Computed values

1. fragmentation of an isolated ZrH$_{3}$(SH) molecule into ZrH$_{3}$⁻ and SH upon electron attachment: B2GP-PLYP-D3(BJ)//ωB97X-D3(BJ) (remark: not checked against measurements; a ground state's spin is unsure) minimum energy thermochemically required for the reaction at 0 K 3.45 eV
2. clean Co(0001), ordered monolayer of the carboxylic acid C9H18O2 (R-COOH → RCOO* + ½ H2, R = octyl), 3.81 molecules/nm², 1 per cell: rev-vdW-DF2 (remark: this kind of calculation missed its lab check; such changes were mostly too negative) ΔWF upon coating -1.41 eV